Simulation summary

ωB97M-V//ωB97X-D3(BJ) predicts that gas-phase ReO2Cl3 fragmenting into ReO2Cl2 and atomic chlorine (remark: not checked against measurements) has a D_0 of 1.79 eV.

optB88-vdW//rev-vdW-DF2 gives the reaction MoCl5* + B* → MoCl4* + BCl* on Mo(110) (remark: the same calculation in rev-vdW-DF2 missed its lab check; a lower path, on which other bonds change too, may exist; only an estimate, as no saddle converged) a ΔE‡ from the separately adsorbed reactants of 0.68 eV.

optB88-vdW//rev-vdW-DF2 predicts that the reaction Ru(CH2CHCHCH)(PhEt)* → Ru(PhEt)* + CH2CHCHCH* on Ru(10-11) (PhEt: ethylbenzene) (remark: this method puts whole depositions too far uphill) has an energy of reaction with all species adsorbed separately of -0.45 eV.

r2SCAN with half a core hole gives an O atom (neighbours Ga at 1.78 Å (which has 3 O), Zn at 1.96 Å (4 O), Zn at 2.02 Å (4 O); 3.41 Å from the defect) at an O vacancy (charge +2; the missing O was bonded to 1 In, 1 Ga and 2 Zn; nearest metals Zn at 2.4 Å, In at 2.5 Å, Zn at 2.7 Å, Zn at 2.9 Å and Ga at 3.0 Å) in a-InGaZnO (In:Ga:Zn = 1:1:2) (1 eV broadening, energy scale calibrated to ZnO's measured peak) (remark: such values missed their lab check; a learned potential made the glass; includes a lasting rearrangement of the glass) an onset energy of the oxygen K-edge NEXAFS spectrum at the 0.25 Mb level of 531.49 eV, a spectral centroid Ec of the oxygen K-edge absorption in the range 528 to 548 eV of 538.71 eV, an O K-edge XAS peak position (1st of 3 peaks) of 533.0 eV, a position of the 2nd of 3 oxygen K-edge absorption peaks of 538.6 eV and an O K-edge absorption peak energy (3rd of 3 peaks) of 540.3 eV.

PBE0-D3(BJ)/SMD//B3LYP-D4 predicts that the aqueous cleavage of the Si-O bond of Si(OH)2(O⁻)-OSiH3 (a cluster model of SiO2 in an alkali) by water (3 further explicit waters, in pure water, associative path) (remark: this method missed its lab check) has a relative Gibbs energy of the pre-reactive complex (25 °C, separated reactants as zero) of -25.2 kJ/mol, an activation free energy from the separated reactants to the first transition state (Si–O bond formation) at 25 °C of 34.7 kJ/mol, a ΔGIM relative to the sum of the isolated reactants (adduct intermediate, T = 25 °C) of 7.8 kJ/mol, a free energy of the second transition state (Si–O bond breaking) relative to the isolated reactants at 25 °C of 29.1 kJ/mol and a free energy of the product complex with respect to the isolated reactants at 25 °C of -24.1 kJ/mol.

RPBE//rev-vdW-DF2 gives the NH2 adlayer on the Si/Ti-terminated C54-TiSi2(131) surface (a < b < c) (1.11 nm² cell) (remark: not checked against measurements; the surface itself rearranges) a ΔEf per adsorbate at 11.8 nm^-2 vs. NH3(g) and H2(g), mean of 0.08 eV.

DD-RSH-CAM predicts that W on Ge's site in zinc-blende GeSi (space group F-43m) has a dNN(W–Si) at q = 0 of 2.42 Å, an off-centre displacement of the W atom at charge 0 of 0.12 Å, a dNN(W–Si) at q = -1 of 2.37 Å and an off-centre displacement of the W atom at charge -1 of 0.07 Å.

DFT-HSE06 predicts that boron replacing silicon adjacent to carbon replacing nitrogen in β-Si3N4 (space group P6_3/m) (charge -1, spin 1/2, on the N site with 3 Si at a mean 1.73 Å, about Cs symmetry, nucleus: Si with 3 N at 1.74 to 1.76 Å and 1 C at 1.82 Å, 1.82 Å from the atom with the most spin, mean of 2 alike) (remark: the isotropic part lacks core polarization) has an isotropic hyperfine constant a(²⁹Si) of 43.0 MHz and an anisotropic ²⁹Si hyperfine constant b (A∥ = a + 2b) of -2.07 MHz.